HSE predicts that the (10-10) surface of PbSnSSe [R-3m] (4.8 Å film) (remark: doubtful: it includes the strain energy of another functional's geometry) has a surface formation energy of 0.16 J/m2.